First-principles data

When Nb single atom on suspended monolayer h-BN with a single V_B defect (at its adsorption site) is calculated with r²SCAN+rVV10 (remark: this method missed its lab check), the distance from the sheet's mid-plane is 1.37 Å.